Simulation summary

tetragonal BaSrBiF (P4/nmm) was studied in r2SCAN+D3(BJ), where its lowest optical-branch frequency at the BZ center (negative for an imaginary mode) equals 33.77 1/cm.
Within PET-OMat-S (machine-learned potential), Cu5Sn (C2/m) is found to have a lowest optical-branch frequency at the BZ center (negative for an imaginary mode) of 79.88 1/cm.
orthorhombic CaAuLi (Imm2) (pressure: 1.5 GPa) was studied in PBEsol, where its lowest optical-branch frequency at the BZ center (negative for an imaginary mode) equals 53.80 1/cm.
ZrIn3 (I4/mmm) (+2.4% biaxial strain in the (001) plane) was studied in HSEsol, where its lowest optical-branch frequency at the BZ center (negative for an imaginary mode) equals 78.35 1/cm.